According to LAK on r²SCAN geometries, a Zn atom (bonded to 4 O; 2.67 Å from the defect) at an O vacancy holding two H (charge 0; as two H on metals; the missing O was bonded to 3 In and 1 Zn; nearest metals In at 2.0 Å, Zn at 2.3 Å, In at 2.5 Å, In at 2.5 Å and Zn at 2.6 Å) in amorphous 2:1:3 indium-gallium-zinc oxide (remark: such values missed their lab check; a learned potential made the glass; the sign means little, as η is near 1) has a C_Q (e²qQ/h) of ⁶⁷Zn of 26.7 MHz.

According to HSE06 on r²SCAN geometries, a Zn atom (bonded to 4 O; 3.28 Å from the defect) at an O vacancy holding one H (charge +1; as H on metal; the missing O was bonded to 1 Ga and 2 Zn; nearest metals Ga at 1.7 Å, Zn at 1.9 Å, Zn at 3.3 Å, Zn at 3.3 Å and Ga at 3.3 Å) in amorphous Ga-Zn oxide (Ga:Zn = 1:2) (remark: such values missed their lab check; a learned potential made the glass) has a C_Q (e²qQ/h) of ⁶⁷Zn of 18.0 MHz.

According to HSE06 on r²SCAN geometries, a Zn atom (bonded to 4 O; 3.45 Å from the defect) at an O vacancy (charge +2; the missing O was bonded to 4 Zn; nearest metals Zn at 2.1 Å, Zn at 2.4 Å, Zn at 2.5 Å, Zn at 3.1 Å and Zn at 3.2 Å) in amorphous oxide of In and Zn in the atomic ratio 1:5 (remark: such values missed their lab check; a learned potential made the glass; includes a lasting rearrangement of the glass) has a C_Q (e²qQ/h) of ⁶⁷Zn of -15.3 MHz.

According to LAK on r²SCAN geometries, a Zn atom (bonded to 4 O; 3.07 Å from the defect) at interstitial H (charge +1; as a hydroxyl; nearest metals Zn at 2.5 Å, Zn at 2.6 Å, Zn at 2.6 Å, Zn at 2.7 Å and Zn at 2.9 Å) in amorphous In-Zn oxide (In:Zn = 1:2) (remark: such values missed their lab check; a learned potential made the glass) has a C_Q (e²qQ/h) of ⁶⁷Zn of 14.0 MHz.

According to LAK on r²SCAN geometries, a Zn atom (bonded to 4 O; 2.92 Å from the defect) at an O vacancy holding one H (charge +1; as H on metal; the missing O was bonded to 5 Zn; nearest metals Zn at 2.1 Å, Zn at 2.1 Å, Zn at 2.4 Å, Zn at 2.4 Å and Zn at 2.8 Å) in amorphous oxide of Ga and Zn in the atomic ratio 1:5 (remark: such values missed their lab check; a learned potential made the glass) has a C_Q (e²qQ/h) of ⁶⁷Zn of 35.8 MHz.